DFT results

PBEsol+U+V run on Li4Fe3F12 (P1, #1), element: Fe finished: average Hubbard interaction ⟨U⟩ by the linear-response (LR) method = 5.50 eV, mean linear-response V (metal–ligand) = 1.15 eV, d character of the VBM (PBEsol+U+V) = 79 %
PBEsol+U+V run on Fe2O3 (C2/m, #12), element: Fe finished: average Hubbard interaction ⟨U⟩ by the linear-response (LR) method = 6.24 eV, mean linear-response V (metal–ligand) = 1.20 eV, d character of the VBM (PBEsol+U+V) = 14 %